Calculated properties

GGA-PBE run on Co2CrFe3O8 (R-3m), +1.5% biaxial strain in the (0001) plane finished: lattice parameter a = 5.937 angstrom, cell length c = 14.52 angstrom, crystallographic density D_x = 5.232 g/cm^3, nearest-neighbor distance averaged over all atoms = 1.946 angstrom, smallest first-neighbour distance of iron = 2.037 angstrom, maximum first-shell bond length around iron = 2.062 angstrom
r²SCAN run on S3SeZn4 (Pm, monoclinic), under uniaxial strain of -0.75% in the [001] direction finished: lattice parameter a = 6.334 angstrom, b-axis lattice constant = 3.862 angstrom, cell length c = 6.624 angstrom, crystallographic density D_x = 4.474 g/cm^3, nearest-neighbor distance averaged over all atoms = 2.343 angstrom, smallest first-neighbour distance of sulfur = 2.317 angstrom
GGA-PBEsol run on lithium niobite (LiNbO2), +1% (11-20) biaxial strain finished: lattice parameter a = 2.910 angstrom, cell length c = 10.49 angstrom, crystallographic density D_x = 5.727 g/cm^3, nearest-neighbor distance averaged over all atoms = 2.118 angstrom, smallest first-neighbour distance of niobium = 2.127 angstrom, maximum first-shell bond length around niobium = 2.139 angstrom [expt.: unstrained LiNbO2 (hexagonal, P63/mmc): a = 2.906, c = 10.447 Å (X-ray powder diffraction)]
GGA-PBE run on B2C6K (Amm2, orthorhombic) finished: lattice parameter a = 5.468 angstrom, b-axis lattice constant = 5.112 angstrom, cell length c = 9.045 angstrom, crystallographic density D_x = 1.744 g/cm^3, nearest-neighbor distance averaged over all atoms = 1.637 angstrom, smallest first-neighbour distance of boron = 1.519 angstrom
GGA-PBEsol run on In2N7Sc4Y (R3m, rhombohedral), -3% (11-20) biaxial strain finished: lattice parameter a = 3.199 angstrom, cell length c = 53.33 angstrom, crystallographic density D_x = 6.141 g/cm^3, nearest-neighbor distance averaged over all atoms = 2.206 angstrom, smallest first-neighbour distance of yttrium = 2.291 angstrom, maximum first-shell bond length around yttrium = 2.343 angstrom
GGA-PBE run on AsH18Na3P2 (P-3m1, trigonal) finished: lattice parameter a = 6.496 angstrom, cell length c = 6.088 angstrom, crystallographic density D_x = 1.671 g/cm^3, nearest-neighbor distance averaged over all atoms = 1.659 angstrom, smallest first-neighbour distance of arsenic = 1.634 angstrom, maximum first-shell bond length around arsenic = 1.634 angstrom
GGA-PBEsol run on cubic PbZrO3 (Pm-3m) finished: lattice parameter a = 4.134 angstrom, crystallographic density D_x = 8.144 g/cm^3, nearest-neighbor distance averaged over all atoms = 2.238 angstrom [expt.: a = 4.15 Å (cubic, 573 K), density 7.9826 g/cm³ (cubic perovskite, 520 K, X-ray density from lattice constant)]
GGA-PBEsol run on β-dimolybdenum nitride finished: lattice parameter a = 4.216 angstrom, cell length c = 7.958 angstrom, crystallographic density D_x = 9.669 g/cm^3, nearest-neighbor distance averaged over all atoms = 2.074 angstrom, smallest first-neighbour distance of molybdenum = 2.074 angstrom, maximum first-shell bond length around molybdenum = 2.110 angstrom [expt.: a = 4.21, c = 8.06 Å (tetragonal), density 9.3 g/cm³ (β, tetragonal)]
GGA-PBE run on Mg2O3Zn (P-3m1, trigonal) finished: lattice parameter a = 3.028 angstrom, cell length c = 7.394 angstrom, crystallographic density D_x = 4.581 g/cm^3, nearest-neighbor distance averaged over all atoms = 2.128 angstrom, smallest first-neighbour distance of zinc = 2.167 angstrom, maximum first-shell bond length around zinc = 2.167 angstrom
GGA-PBE run on Ge2HfTiO6 (Pmm2) finished: lattice parameter a = 3.909 angstrom, b-axis lattice constant = 7.739 angstrom, cell length c = 4.467 angstrom, crystallographic density D_x = 5.745 g/cm^3, nearest-neighbor distance averaged over all atoms = 1.962 angstrom
GGA-PBE run on K (Im-3m) finished: lattice parameter a = 5.283 angstrom, crystallographic density D_x = 0.881 g/cm^3, nearest-neighbor distance averaged over all atoms = 4.575 angstrom, minimum distance from K to any other atom = 4.575 angstrom [expt.: a = 5.33 Å (bcc), density 0.86 g/cm³ (bcc)]
PBE+D3(BJ) run on MoReS4 (Cm, monoclinic), +0.5% (100) biaxial strain finished: lattice parameter a = 12.11 angstrom, b-axis lattice constant = 3.134 angstrom, cell length c = 5.488 angstrom, crystallographic density D_x = 6.621 g/cm^3, nearest-neighbor distance averaged over all atoms = 2.387 angstrom, smallest first-neighbour distance of molybdenum = 2.399 angstrom